Computed values

[r2SCAN ΔSCF on r2SCAN+rVV10 geometries] adsorbate-free Ir (111) facet, surface Ir atom (bonded to 9 Ir, and to I of the adsorbate; 0.1 Å above the adsorbate-free surface's top heavy atom; one of 2 alike) beside intact adsorbed SiH2I2, coverage 0.98 per nm² (remark: its lab check passed, but had no case like this; at best metastable, as a reacted form is lower): Ir 4f7/2 BE (vs. E_F, one-point calibration to experiment) = 60.50 eV, Ir 4f7/2 CLS relative to the substrate component = -0.30 eV, initial-state contribution to the substrate-referenced iridium 4f7/2 binding-energy shift = -0.35 eV, final-state relaxation term in BE(Ir 4f7/2) − BE(substrate Ir 4f7/2) = 0.05 eV